Simulation summary

## NaBiMgCl<sub>6</sub> (P-31c, No. 163)
hybrid DFT (HSE06) results
theoretical E<sub>gap</sub>: 4.85 eV

## Ra<sub>4</sub>Au (Pm-3m, No. 221)
DFT (r2SCAN) results
ε″ (interband, 3 eV): 2.9
ε″ (interband, 5 eV): 2.2

## YScIr (P-62m, No. 189)
DFT (r2SCAN) results
principal EFG component V<sub>zz</sub> at the Y site: 2.85 ×10²¹ V/m²
asymmetry parameter of the electric field gradient at Y: 0.76
principal EFG component V<sub>zz</sub> at the Sc site: -1.58 ×10²¹ V/m²
asymmetry parameter of the electric field gradient at Sc: 0.46
magnitude of the Sc quadrupole coupling constant: 8.40 MHz
highest nuclear quadrupole resonance frequency of scandium: 1.76 MHz

## Ba3Y3ScTe8 (R-3m)
r²SCAN+rVV10 results
first-neighbor distance r(Sc–Te): 3.03 Å
first-neighbor distance r(Y–Te): 3.08 Å
first-neighbor distance r(Ba–Te): 3.41 Å

## UO<sub>2</sub>(SeO<sub>3</sub>) (uranyl selenite) (P2<sub>1</sub>/m, No. 11)
r²SCAN shifted to the HSE06 gap+SOC results
RI at 589 nm (37° from the c axis): 1.93
refractive index at 589 nm in a direction 40° from the a axis: 1.98
n (E ∥ b, λ = 589 nm): 2.00

## In<sub>4</sub>Sn<sub>3</sub>Bi<sub>2</sub> (C2/m, No. 12)
r²SCAN+rVV10 results
avg. Bader vol. (In): 25.6 Å3
avg. Bader vol. (Sn): 28.9 Å3
avg. Bader vol. (Bi): 33.9 Å3

## AgUBr<sub>5</sub> (C2/c, No. 15)
r²SCAN+rVV10 results
magnetisation μ<sub>0M</sub>: 0.10 T

## BaThTe<sub>4</sub> (C2/m, No. 12)
r²SCAN+rVV10 results
volume: 35.3 Å^3/atom

## KBaCrS<sub>4</sub> (P2<sub>1</sub>/m, No. 11)
r²SCAN+rVV10 results
magnitude of the Ba quadrupole coupling constant: 28.2 MHz
highest nuclear quadrupole resonance frequency of barium: 14.7 MHz
principal EFG component V<sub>zz</sub> at the Cr site: 3.72 ×10²¹ V/m²
asymmetry parameter of the electric field gradient at Cr: 0.03
magnitude of the Cr quadrupole coupling constant: 13.5 MHz
highest nuclear quadrupole resonance frequency of chromium: 6.74 MHz

## BaSi(AsO<sub>4</sub>)<sub>2</sub> (C2/m, No. 12)
DFT (r2SCAN) results
C46: -8.2 GPa

## CeYCu2Si2 (P-3m1)
DFT (r2SCAN) results
ε″ (interband, 0.5 eV): 18
ε″ (interband, 0.75 eV): 20
ε″ (interband, 1 eV): 39
ε″ (interband, 1.25 eV): 33
ε″ (interband, 1.5 eV): 28
ε″ (interband, 2 eV): 15

## Dy(NO<sub>3</sub>)<sub>3</sub> (P2<sub>1</sub>/c, No. 14)
r²SCAN+rVV10 results
m<sub>h</sub>* (DOS): 11 m_0
effective density of states for holes at room temperature: 9e+20 per cm³
E(VB) − E(VB−1): 0.00 eV